Calculated properties

## O₂V (P1̄, #2)
HSE results
sizes of the largest moments within atomic spheres (V): 0.79 μB

## FO₃V₂ (Cmcm, #63)
HSE results
sizes of the largest moments within atomic spheres (V): 1.48 μB

## O₄PTi (Pnma, #62)
HSE results
sizes of the largest moments within atomic spheres (Ti): 0.70 μB

## ZnFe2Cl8 (C2/m)
HSE results
sizes of the largest moments within atomic spheres (Fe): 3.89 μB
sizes of the largest moments within atomic spheres (Cl): 0.20 μB

## Li2Ni3AsO8 (R-3)
HSE results
sizes of the largest moments within atomic spheres (Ni): 0.87 μB

## Br₆Ra₂V (P2₁/c, #14)
HSE results
sizes of the largest moments within atomic spheres (V): 2.58 μB

## CoF₈H₂Na₂ (C2/m, #12)
HSE results
sizes of the largest moments within atomic spheres (Co): 0.89 μB

## CaIrNa₂O₄ (P2/m, #10)
HSE results
sizes of the largest moments within atomic spheres (Ir): 0.51 μB

## Bi17W3O34 (P1)
HSE results
sizes of the largest moments within atomic spheres (Bi): 0.10 μB

## Na₂Mn(SO₄)₂·4H₂O (P2₁/c, #14)
HSE results
sizes of the largest moments within atomic spheres (Mn): 4.30 μB

## CoFFeO₄P (Cc, #9)
HSE results
sizes of the largest moments within atomic spheres (Fe): 3.44 μB
sizes of the largest moments within atomic spheres (Co): 2.65 μB

## Ca2AgWO6 (P21/c)
HSE results
sizes of the largest moments within atomic spheres (Ag): 0.48 μB
sizes of the largest moments within atomic spheres (O): 0.12 μB

## Cs₂O₁₂Pa₃Pt (R3̄m, #166)
HSE results
sizes of the largest moments within atomic spheres (Pt): 0.89 μB
sizes of the largest moments within atomic spheres (O): 0.24 μB

## Cs₂F₅Ni (P4/mmm, #123)
HSE results
sizes of the largest moments within atomic spheres (Ni): 0.86 μB

## MgO₁₂P₄V (C2/c, #15)
HSE results
sizes of the largest moments within atomic spheres (V): 2.25 μB

## BaBr₄Co (I4₁/amd, #141)
HSE results
sizes of the largest moments within atomic spheres (Co): 2.62 μB